DFT results

DFT-LDA predicts that InRb2CsBrCl3 (Pm) (remark: doubtful: the cell and its end members may not have kept one structure) has a mixing enthalpy with respect to P2/m CsRb2InBr4 and P2/m CsRb2InCl4 of 7.132 meV per atom.
hybrid DFT (HSE06) predicts that InRb2CsBr3Cl (Pm) has a mixing enthalpy with respect to P2/m CsRb2InBr4 and P2/m CsRb2InCl4 of 4.224 meV per atom.